{"formula": "Gd₂SeP", "sg": "No. 166", "xc": "SevenNet-l3i5 (machine-learned potential)", "volume [Å3/atom]": 24.5}